Task: estimate the GGA-PBEsol result for the Fe(Zn) defect (site 2 of 2) in BHO₄Zn₂ [No. 4] (1/8 substitution).
Answer: net spin moment of the cell 4 μB and largest spin moment on one atom 3.285 μB

Task: estimate the HSE result for the v(Rh)⁰ defect in AgGeRhS₄ [No. 74] (28-atom supercell) (remark: doubtful).
Answer: net spin moment of the cell 3 μB

Task: estimate the GGA-PBEsol result for Cr substituting for Ta in Ta2O5 [Pmmn] (25% Cr).
Answer: net spin moment of the cell 1 μB

Task: estimate the GGA-PBEsol result for the Ti(Te)⁰ defect in Na₂O₆TeTi [No. 148] (40-atom supercell) (remark: doubtful: the moment doesn't fit the electron count, so bands are partly filled on this k-mesh).
Answer: net spin moment of the cell 1.333 μB and largest spin moment on one atom 0.122 μB

Task: estimate the r²SCAN result for a neutral Sr-on-Ga antisite in SrCaGa4O8 [Imm2] (28-atom cell).
Answer: net spin moment of the cell 1 μB and largest spin moment on one atom 0.464 μB

Task: estimate the r²SCAN+rVV10 result for the Sb(Ni) defect in spinel nickel germanate (1/8 substitution).
Answer: net spin moment of the cell 13 μB and largest spin moment on one atom 1.652 μB

Task: estimate the HLE16 result for the Ti(Bi) defect in mullite-type Al₄Bi₂O₉ (1/4 substitution).
Answer: net spin moment of the cell 1 μB and largest spin moment on one atom 0.995 μB

Q: What does r²SCAN give for the Fe(Pt) defect in O₄PtSn [No. 109] (12.5% Fe substitution) (remark: doubtful: the moment doesn't fit the electron count, so bands are partly filled on this k-mesh)?
A: The net spin moment of the cell is 5.826 μB and the largest spin moment on one atom is 4.035 μB.

Task: estimate the r²SCAN+rVV10 result for the Ti(Ga) defect in AgCd₂GaS₄ [No. 31] (1/4 substitution).
Answer: net spin moment of the cell 1 μB and largest spin moment on one atom 0.806 μB

Task: estimate the GGA-PBEsol result for Co substituting for Pt (next to 12 Pt) in Pt7Cu [Fm-3m] (1 in 28) (remark: doubtful).
Answer: net spin moment of the cell 3.513 μB

Q: What does r²SCAN+rVV10 give for the C(O) defect in rhombohedral Ba₂BiO₆Ta (1/18 substitution)?
A: The net spin moment of the cell is 2 μB and the largest spin moment on one atom is 1.282 μB.

Task: estimate the r²SCAN+D3(BJ) result for the v(Al)⁰ defect (site 2 of 4) in Al₂InP₃ [No. 156] (48-atom supercell) (remark: doubtful: the moment doesn't fit the electron count, so bands are partly filled on this k-mesh).
Answer: net spin moment of the cell 1.667 μB and largest spin moment on one atom 0.295 μB

Task: estimate the sX-LDA result for the O(F) defect in fluorite calcium fluoride (12.5% O substitution).
Answer: net spin moment of the cell 1 μB and largest spin moment on one atom 0.947 μB

Q: What does r²SCAN give for Na substituting for Sr in BaSrBiAt [R3m] (1 in 7)?
A: The net spin moment of the cell is 1 μB and the largest spin moment on one atom is 0.145 μB.

Q: What does GGA-PBEsol give for a neutral F vacancy (site 1 of 3) in a sheet of MgSb2F8 (33-atom cell)?
A: The net spin moment of the cell is 1 μB and the largest spin moment on one atom is 0.170 μB.

Task: estimate the HSE03 result for the v(Sb)⁰ defect in a sheet of MnSbTe (36-atom supercell).
Answer: net spin moment of the cell 39.32 μB and largest spin moment on one atom 3.947 μB